compound; case; functional; remark; O 1s binding energy (referenced to the Fermi level, calibrated to one measured line) [eV]
bare RuAl (110) substrate; O atom (bonded to 2 H, and to Ru of the surface) of intact adsorbed H2O, θ = 1.00 nm⁻²; RPBE ΔSCF on r²SCAN+rVV10 geometries; its lab check passed, but had no case like this; 533.46